Formula & Symmetry & System & Method & Remark & Result & experiment \\
\hline
Ta2ZnO6 & #12 & - & PET-OMat-S (machine-learned potential) & - & Debye temperature Θ_D from the average sound velocity 307.2 K & - \\
α-quartz GeO2 & - & - & optB88-vdW & - & theoretical largest gap near E_F 3.507 eV; theoretical HOMO-LUMO gap 3.507 eV & band gap 6.6 eV (hexagonal, quartz type) \\
PbLa2I2 & #166 & sheet, 2-layer stack & HSEsol & - & VBM depth below vacuum 4.64 eV & - \\
ReSTe & #2 & - & HSE06+D3 & - & a 6.638 angstrom; b-axis lattice constant 6.803 angstrom; lattice constant c 6.869 angstrom; mass per unit volume 8.781 g/cm3; average nearest-neighbor distance 2.430 angstrom; average layer-to-layer distance 6.510 angstrom & - \\
ordered AmAs0.25P0.75 & #221 & - & DFT-PBEsol & - & ν_VRH 0.244; polycrystalline longitudinal elastic wave velocity v_l 3.789 km/s; polycrystalline transverse sound velocity 2.204 km/s; Debye temperature Θ_D from the average sound velocity 256.3 K & - \\
RhFe2Ti (110) surface & #216 & 4.2 Å thick film & SCAN+rVV10 & doubtful & magnetization M 1.22 Bohr magnetons per atom & - \\
Pt2B & #194 & Pb incorporated on the Pt sublattice (PbPt), 1 out of 16 & PET-MAD-S 1.6 (machine-learned potential) & - & substitution energy E_sub 1.52 eV & - \\
Fe2Sr2OSe2F2 (100) surface & #139 & 4.0 Å thick film & hybrid DFT (HSE06) & - & theoretical band gap 1.84 eV & - \\